According to r2SCAN, tetragonal BaSrW2O6 [P4/mmm] has a total DOS at the Fermi energy of 0.314 states/eV per atom.
According to PBEsol, cubic RbMgF3 has a static dielectric constant ε_0 of 6.2.
According to PET-OMAD-S (machine-learned potential), hexagonal TaHfC2 [P-6m2] (remark: without LO-TO splitting) has a top zone-centre optical mode of 710 cm^-1.
According to WC, orthorhombic KAlRu2O6 [Imm2] (ε_biax = +0.5% in the (001) plane) has a computed VBM–CBM gap of 0.00 eV.
At the PBE+D3(BJ) level, Mo2S3Se [P3m1] shows an enthalpy of formation of -0.93 eV atom⁻¹.
According to PBEsol, monoclinic Mg5ZnO6 [P2/m] (sheared by +1.5% between the [001] and [100] axes) has a computed min. direct gap of 3.522 eV.
According to PBE, Si3GeSn2 [Imm2] (+3% uniaxial strain along [010]) has a density of states N(E) averaged over approximately E_F ± 0.2 eV of 0.141 states/eV per atom, a ΔE vs. the undeformed cell of 6.040 meV/atom and a uniaxial stress (tension positive) of 2.364 GPa.
At the r2SCAN level, hexagonal NaLiSe2 [P-6m2] shows a hole eff. mass (directional harmonic avg.) of 1.341 m₀ and a relative energy vs. P63/mmc ordering of -10.37 meV/atom.